DFT results

- Ba3Ge6O12N2 (space group P-3, #147): r²SCAN highest phonon frequency 882 cm-1, highest longitudinal phonon frequency at gamma 882 cm-1, mean phonon frequency 372 cm-1, Debye temperature of the mean phonon frequency 713 K, widest phonon gap 146 cm-1, zero point energy 69.1 meV/atom
- ZnInGaTeSe3 (space group P1, #1), conduction-band electrons: HSE06 + SOC highest power factor over relaxation time (with a coefficient of at least 100 microvolt per K, 300 K) 1.7 ×10¹⁰ W/(m K² s), highest power factor over relaxation time (with a coefficient of at least 100 microvolt per K, 600 K) 5.8 ×10¹⁰ W/(m K² s), highest power factor over relaxation time (with a coefficient of at least 100 microvolt per K, 900 K) 17 ×10¹⁰ W/(m K² s)
- spinel magnesium gallate (space group Fd-3m, #227), conduction-band electrons: r2SCAN + SOC Seebeck coefficient at 600 K (doping 1e+18 per cm³) -432 μV/K, Seebeck coefficient at 600 K (doping 1e+19 per cm³) -240 μV/K, Seebeck coefficient at 600 K (doping 1e+20 per cm³) -84 μV/K
- MgMnP2O7 (space group C2, #5): r2SCAN+U energy above hull 0.0 meV/atom, density 3.47 g/cm³